Relaxed structures from a DFT study of S on C's site at the Lomer edge dislocation in C (Fd-3m)

They can include metastable forms and reference structures, such as a clean host or a free molecule. Learned potentials proposed many of the starting structures, and made any amorphous part.

The defect in the dipole's cell (C559S, charge +2), relaxed in r2SCAN:
560
Lattice="12.608 -12.6352 -1.2587 12.6073 12.6352 1.2585 0 0 10.0687" pbc="T T T"
C 12.617 -11.267 0.002
C 13.987 -10.376 0
C 11.481 -10.327 0.002
C 12.909 -7.664 0
C 15.444 -7.688 0
C 7.975 -7.57 0
C 10.435 -7.631 0
C 11.685 -6.757 0
C 14.188 -6.77 0
C 16.75 -6.784 0.001
C 6.722 -6.736 0
C 9.222 -6.741 0
C 5.482 -4.232 0
C 7.961 -4.232 0
C 10.394 -4.133 0
C 12.856 -4.071 0
C 15.397 -4.035 0.001
C 17.995 -3.995 0.011
C 20.665 -3.996 0.011
C 6.722 -3.434 0
C 4.313 -3.305 0
C 9.131 -3.305 0
C 11.55 -3.19 0
C 14.048 -3.146 0.001
C 16.624 -3.085 0.007
C 22.036 -3.085 0.007
C 5.924 -0.849 0
C 7.52 -0.849 0
C 0.996 -0.469 0.001
C 3.502 -0.545 0
C 9.941 -0.545 0
C 12.447 -0.469 0.001
C 14.966 -0.413 0.004
C 23.693 -0.413 0.004
C 17.532 -0.276 0.014
C 21.126 -0.276 0.014
C 19.33 -3.086 0.108
C 12.476 -12.156 1.259
C 14.068 -9.483 1.259
C 11.564 -9.438 1.26
C 12.87 -8.56 1.259
C 15.414 -8.6 1.258
C 10.401 -8.501 1.258
C 6.722 -5.901 1.258
C 9.221 -5.895 1.258
C 11.683 -5.875 1.258
C 14.185 -5.863 1.259
C 16.745 -5.858 1.261
C 19.33 -5.855 1.261
C 5.47 -5.067 1.258
C 7.974 -5.068 1.258
C 10.432 -5.003 1.258
C 12.902 -4.967 1.259
C 15.438 -4.947 1.26
C 18.024 -4.918 1.269
C 6.722 -2.626 1.258
C 4.379 -2.439 1.258
C 9.065 -2.439 1.258
C 11.459 -2.297 1.259
C 13.963 -2.252 1.26
C 16.558 -2.183 1.263
C 22.101 -2.183 1.263
C 19.33 -2.079 1.289
C 5.637 -1.675 1.258
C 7.806 -1.676 1.258
C 3.32 -1.433 1.258
C 10.124 -1.433 1.258
C 12.592 -1.357 1.259
C 15.116 -1.303 1.261
C 23.543 -1.303 1.261
C 17.728 -1.181 1.261
C 20.93 -1.181 1.261
C 5.17 1.189 1.258
C 8.273 1.189 1.258
C 2.539 1.313 1.259
C 10.904 1.313 1.259
C 13.434 1.368 1.26
C 15.903 1.448 1.264
C 22.755 1.448 1.264
C 18.24 1.673 1.258
C 20.418 1.672 1.258
C 6.721 2.073 1.258
C 3.978 2.186 1.258
C 9.465 2.186 1.258
C 12.064 2.259 1.259
C 14.57 2.309 1.261
C 16.978 2.441 1.258
C 21.68 2.44 1.258
C 19.329 2.621 1.256
C 5.426 4.903 1.258
C 8.017 4.903 1.258
C 10.607 4.947 1.258
C 13.142 4.971 1.259
C 15.616 5.005 1.258
C 18.076 5.066 1.258
C 6.722 5.843 1.26
C 9.301 5.851 1.259
C 11.863 5.865 1.259
C 14.366 5.878 1.258
C 16.829 5.894 1.258
C 15.657 8.502 1.258
C 10.654 8.6 1.26
C 13.195 8.565 1.259
C 14.501 9.446 1.259
C 12.003 9.489 1.26
C 12.614 -11.269 2.517
C 13.985 -10.378 2.516
C 11.476 -10.332 2.517
C 12.909 -7.664 2.517
C 15.444 -7.688 2.517
C 7.974 -7.57 2.517
C 10.435 -7.631 2.517
C 11.685 -6.758 2.517
C 14.188 -6.77 2.517
C 16.749 -6.785 2.518
C 6.722 -6.737 2.517
C 9.222 -6.742 2.517
C 5.482 -4.232 2.517
C 7.962 -4.232 2.517
C 10.395 -4.133 2.517
C 12.859 -4.07 2.517
C 15.403 -4.033 2.518
C 18.009 -3.973 2.521
C 20.651 -3.973 2.521
C 6.722 -3.434 2.517
C 4.312 -3.305 2.517
C 9.132 -3.305 2.517
C 11.552 -3.19 2.517
C 14.054 -3.147 2.517
C 16.636 -3.089 2.52
C 22.023 -3.089 2.52
C 19.33 -2.999 2.534
C 5.923 -0.849 2.517
C 7.52 -0.849 2.517
C 0.99 -0.47 2.517
C 3.5 -0.545 2.517
C 9.943 -0.545 2.517
C 12.453 -0.47 2.517
C 14.984 -0.419 2.518
C 23.675 -0.419 2.518
C 17.59 -0.307 2.519
C 21.068 -0.307 2.519
C 5.002 0.311 2.517
C 8.441 0.311 2.517
C 2.398 0.427 2.517
C 11.045 0.428 2.517
C 13.575 0.479 2.518
C 16.085 0.554 2.518
C 22.574 0.554 2.518
C 18.526 0.844 2.515
C 20.133 0.843 2.515
C 6.721 2.998 2.517
C 4.043 3.09 2.517
C 9.4 3.09 2.517
C 11.983 3.153 2.517
C 14.487 3.197 2.518
C 16.915 3.305 2.517
C 21.743 3.305 2.517
C 19.329 3.43 2.516
C 5.409 3.97 2.517
C 8.034 3.97 2.517
C 10.637 4.035 2.517
C 13.181 4.075 2.517
C 15.65 4.134 2.517
C 18.088 4.229 2.516
C 20.57 4.229 2.516
C 16.83 6.74 2.517
C 9.307 6.777 2.52
C 11.866 6.772 2.517
C 14.368 6.76 2.517
C 15.619 7.632 2.517
C 8.027 7.717 2.527
C 10.614 7.688 2.519
C 13.149 7.668 2.517
C 14.592 10.338 2.517
C 12.088 10.384 2.518
C 13.459 11.278 2.518
C 12.476 -12.156 3.774
C 14.068 -9.483 3.775
C 11.564 -9.438 3.774
C 12.87 -8.56 3.774
C 15.413 -8.601 3.775
C 10.401 -8.501 3.775
C 6.722 -5.901 3.775
C 9.221 -5.895 3.775
C 11.683 -5.875 3.775
C 14.185 -5.862 3.775
C 16.747 -5.855 3.775
C 19.33 -5.848 3.775
C 5.47 -5.068 3.775
C 7.974 -5.068 3.775
C 10.432 -5.003 3.775
C 12.903 -4.967 3.775
C 15.439 -4.947 3.775
C 18.03 -4.907 3.775
C 6.722 -2.626 3.775
C 4.378 -2.439 3.775
C 9.065 -2.439 3.775
C 11.461 -2.297 3.775
C 13.968 -2.252 3.775
C 16.57 -2.183 3.775
C 22.089 -2.183 3.775
C 19.33 -2.071 3.775
C 5.637 -1.675 3.775
C 7.806 -1.675 3.775
C 3.318 -1.433 3.775
C 10.125 -1.433 3.775
C 12.595 -1.358 3.775
C 15.126 -1.305 3.775
C 23.533 -1.306 3.775
C 17.759 -1.187 3.775
C 20.9 -1.187 3.775
C 5.17 1.189 3.775
C 8.273 1.189 3.775
C 2.538 1.312 3.775
C 10.905 1.312 3.775
C 13.437 1.366 3.775
C 15.912 1.44 3.775
C 22.747 1.44 3.775
C 18.241 1.672 3.775
C 20.417 1.672 3.775
C 6.721 2.073 3.775
C 3.978 2.185 3.775
C 9.465 2.185 3.775
C 12.066 2.258 3.775
C 14.575 2.304 3.775
C 16.98 2.438 3.775
C 21.678 2.438 3.775
C 19.329 2.621 3.775
C 5.426 4.903 3.776
C 8.017 4.903 3.776
C 10.607 4.947 3.776
C 13.143 4.971 3.775
C 15.616 5.004 3.775
C 18.077 5.065 3.775
C 6.722 5.844 3.777
C 9.302 5.85 3.777
C 11.863 5.865 3.776
C 14.366 5.877 3.775
C 16.829 5.893 3.775
C 15.656 8.502 3.775
C 10.649 8.602 3.777
C 13.192 8.565 3.776
C 14.499 9.445 3.776
C 11.997 9.488 3.776
C 12.617 -11.267 5.032
C 13.987 -10.377 5.033
C 11.481 -10.327 5.031
C 12.909 -7.664 5.033
C 15.444 -7.689 5.033
C 7.975 -7.57 5.034
C 10.435 -7.631 5.033
C 11.685 -6.758 5.033
C 14.188 -6.77 5.033
C 16.749 -6.785 5.032
C 6.722 -6.736 5.034
C 9.222 -6.741 5.034
C 5.482 -4.232 5.034
C 7.962 -4.232 5.034
C 10.395 -4.133 5.033
C 12.859 -4.07 5.033
C 15.403 -4.034 5.032
C 18.009 -3.973 5.029
C 20.651 -3.973 5.029
C 6.722 -3.434 5.034
C 4.312 -3.305 5.034
C 9.132 -3.305 5.034
C 11.552 -3.19 5.033
C 14.054 -3.147 5.033
C 16.636 -3.089 5.03
C 22.023 -3.089 5.03
C 19.33 -2.999 5.016
C 5.923 -0.849 5.034
C 7.52 -0.849 5.034
C 0.99 -0.47 5.033
C 3.5 -0.545 5.034
C 9.943 -0.545 5.034
C 12.453 -0.47 5.033
C 14.984 -0.419 5.032
C 23.675 -0.419 5.032
C 17.59 -0.307 5.031
C 21.068 -0.307 5.031
C 5.002 0.311 5.034
C 8.441 0.311 5.034
C 2.398 0.427 5.033
C 11.045 0.428 5.033
C 13.575 0.479 5.033
C 16.085 0.554 5.032
C 22.574 0.554 5.032
C 18.526 0.844 5.035
C 20.133 0.843 5.035
C 6.721 2.998 5.034
C 4.043 3.09 5.034
C 9.4 3.089 5.034
C 11.983 3.153 5.033
C 14.487 3.197 5.032
C 16.915 3.305 5.033
C 21.743 3.305 5.033
C 19.329 3.43 5.034
C 5.409 3.97 5.034
C 8.034 3.97 5.034
C 10.638 4.034 5.033
C 13.181 4.075 5.033
C 15.65 4.134 5.033
C 18.088 4.229 5.034
C 20.57 4.229 5.034
C 16.83 6.74 5.034
C 9.304 6.781 5.034
C 11.866 6.773 5.034
C 14.368 6.76 5.034
C 15.619 7.632 5.034
C 8.022 7.728 5.034
C 10.612 7.689 5.034
C 13.148 7.668 5.034
C 14.59 10.338 5.034
C 12.083 10.383 5.034
C 13.455 11.277 5.034
C 12.486 -12.151 6.29
C 14.068 -9.482 6.292
C 11.565 -9.437 6.291
C 12.87 -8.559 6.292
C 15.414 -8.6 6.292
C 10.402 -8.499 6.292
C 6.722 -5.901 6.292
C 9.221 -5.895 6.292
C 11.683 -5.875 6.292
C 14.185 -5.863 6.292
C 16.745 -5.858 6.289
C 19.33 -5.855 6.289
C 5.47 -5.067 6.292
C 7.974 -5.067 6.292
C 10.432 -5.003 6.292
C 12.902 -4.967 6.292
C 15.438 -4.947 6.29
C 18.024 -4.918 6.281
C 6.722 -2.626 6.292
C 4.379 -2.439 6.292
C 9.065 -2.439 6.292
C 11.459 -2.297 6.292
C 13.963 -2.252 6.29
C 16.558 -2.183 6.287
C 22.101 -2.183 6.287
C 19.33 -2.079 6.261
C 5.637 -1.675 6.292
C 7.806 -1.676 6.292
C 3.32 -1.433 6.292
C 10.124 -1.433 6.292
C 12.592 -1.357 6.291
C 15.116 -1.303 6.289
C 23.543 -1.303 6.289
C 17.728 -1.181 6.289
C 20.931 -1.181 6.289
C 5.17 1.189 6.292
C 8.273 1.189 6.292
C 2.539 1.312 6.292
C 10.904 1.313 6.292
C 13.434 1.368 6.29
C 15.903 1.448 6.286
C 22.755 1.448 6.286
C 18.24 1.673 6.292
C 20.418 1.672 6.292
C 6.721 2.073 6.292
C 3.978 2.185 6.292
C 9.465 2.185 6.292
C 12.064 2.259 6.291
C 14.57 2.309 6.289
C 16.978 2.441 6.292
C 21.68 2.44 6.292
C 19.329 2.621 6.295
C 5.426 4.903 6.292
C 8.017 4.903 6.292
C 10.607 4.947 6.292
C 13.143 4.971 6.292
C 15.616 5.005 6.292
C 18.076 5.066 6.292
C 6.722 5.844 6.29
C 9.302 5.85 6.29
C 11.863 5.865 6.292
C 14.366 5.878 6.292
C 16.829 5.894 6.292
C 15.656 8.502 6.292
C 10.649 8.602 6.291
C 13.192 8.565 6.292
C 14.499 9.445 6.292
C 11.997 9.488 6.291
C 19.33 -3.086 7.442
C 16.75 -6.784 7.55
C 15.397 -4.035 7.549
C 17.995 -3.995 7.539
C 20.665 -3.996 7.539
C 14.048 -3.146 7.549
C 16.624 -3.085 7.543
C 22.036 -3.085 7.543
C 0.996 -0.469 7.55
C 12.447 -0.469 7.55
C 14.966 -0.413 7.546
C 23.693 -0.413 7.546
C 17.532 -0.276 7.536
C 21.126 -0.276 7.536
C 13.565 0.484 7.549
C 16.052 0.576 7.543
C 22.606 0.576 7.543
C 14.486 3.199 7.55
C 9.307 6.777 7.548
C 8.027 7.717 7.54
C 10.614 7.688 7.549
C 12.088 10.384 7.549
C 13.459 11.278 7.55
C 12.618 -11.267 7.551
C 13.988 -10.376 7.551
C 11.483 -10.324 7.551
C 12.909 -7.664 7.551
C 15.444 -7.688 7.551
C 7.975 -7.569 7.551
C 10.436 -7.63 7.551
C 11.685 -6.757 7.551
C 14.188 -6.77 7.551
C 6.722 -6.736 7.551
C 9.222 -6.741 7.551
C 5.482 -4.232 7.551
C 7.961 -4.232 7.551
C 10.394 -4.133 7.551
C 12.856 -4.071 7.55
C 6.722 -3.434 7.551
C 4.313 -3.305 7.551
C 9.131 -3.305 7.551
C 11.55 -3.19 7.55
C 5.924 -0.849 7.551
C 7.52 -0.849 7.551
C 3.502 -0.545 7.551
C 9.941 -0.545 7.551
C 5.002 0.312 7.551
C 8.441 0.312 7.551
C 2.401 0.428 7.55
C 11.042 0.429 7.55
C 18.509 0.846 7.556
C 20.149 0.845 7.556
C 6.721 2.997 7.551
C 4.043 3.09 7.551
C 9.4 3.09 7.551
C 11.983 3.153 7.55
C 16.914 3.307 7.55
C 21.745 3.307 7.55
C 19.329 3.432 7.551
C 5.41 3.97 7.55
C 8.033 3.97 7.55
C 10.637 4.035 7.55
C 13.18 4.076 7.55
C 15.649 4.136 7.55
C 18.088 4.231 7.551
C 20.57 4.231 7.551
C 16.83 6.741 7.551
C 11.866 6.772 7.55
C 14.368 6.76 7.55
C 15.619 7.632 7.551
C 13.149 7.668 7.55
C 14.592 10.338 7.55
C 12.486 -12.151 8.812
C 14.069 -9.482 8.81
C 11.565 -9.437 8.811
C 12.871 -8.559 8.81
C 15.414 -8.6 8.81
C 10.402 -8.499 8.81
C 6.722 -5.901 8.81
C 9.221 -5.895 8.81
C 11.683 -5.875 8.81
C 14.185 -5.863 8.809
C 16.746 -5.857 8.809
C 19.33 -5.855 8.809
C 5.47 -5.067 8.81
C 7.974 -5.067 8.81
C 10.432 -5.003 8.81
C 12.902 -4.966 8.809
C 15.438 -4.946 8.809
C 18.031 -4.916 8.809
C 6.722 -2.626 8.81
C 4.38 -2.439 8.81
C 9.063 -2.439 8.809
C 11.454 -2.297 8.809
C 13.947 -2.252 8.809
C 16.511 -2.184 8.809
C 22.149 -2.184 8.809
S 19.331 -1.969 8.809
C 5.638 -1.676 8.81
C 7.806 -1.676 8.809
C 3.322 -1.433 8.81
C 10.121 -1.432 8.809
C 12.583 -1.355 8.809
C 15.075 -1.288 8.809
C 23.582 -1.289 8.809
C 17.503 -1.076 8.809
C 21.153 -1.077 8.809
C 5.17 1.189 8.809
C 8.273 1.189 8.81
C 2.54 1.312 8.809
C 10.903 1.312 8.81
C 13.433 1.369 8.81
C 15.9 1.452 8.809
C 22.759 1.452 8.809
C 18.239 1.676 8.809
C 20.42 1.676 8.809
C 6.721 2.073 8.809
C 3.978 2.186 8.809
C 9.464 2.186 8.809
C 12.063 2.26 8.81
C 14.568 2.311 8.809
C 16.976 2.444 8.809
C 21.683 2.444 8.809
C 19.329 2.623 8.809
C 5.426 4.903 8.809
C 8.017 4.903 8.809
C 10.607 4.947 8.809
C 13.142 4.971 8.809
C 15.615 5.005 8.809
C 18.076 5.066 8.809
C 6.722 5.843 8.808
C 9.301 5.851 8.808
C 11.863 5.866 8.809
C 14.366 5.878 8.809
C 16.829 5.894 8.809
C 15.657 8.502 8.809
C 10.654 8.6 8.808
C 13.195 8.565 8.809
C 14.501 9.446 8.809
C 12.003 9.489 8.808
C 5.002 0.311 10.068
C 8.441 0.311 10.068
C 2.401 0.428 10.069
C 11.042 0.429 10.069
C 13.565 0.484 10.07
C 16.052 0.576 10.076
C 22.606 0.576 10.076
C 18.509 0.846 10.063
C 20.149 0.845 10.063
C 6.722 2.997 10.068
C 4.043 3.09 10.068
C 9.4 3.09 10.068
C 11.983 3.153 10.069
C 14.486 3.199 10.069
C 16.914 3.307 10.069
C 21.745 3.307 10.069
C 19.329 3.432 10.068
C 5.41 3.97 10.068
C 8.033 3.97 10.068
C 10.637 4.035 10.068
C 13.18 4.076 10.069
C 15.649 4.136 10.068
C 18.088 4.231 10.068
C 20.57 4.231 10.068
C 16.83 6.741 10.068
C 9.306 6.778 10.068
C 11.866 6.773 10.068
C 14.368 6.76 10.068
C 15.619 7.633 10.068
C 8.021 7.719 10.068
C 10.613 7.689 10.068
C 13.149 7.669 10.068
C 14.596 10.338 10.068
C 12.104 10.383 10.068
C 13.468 11.28 10.068
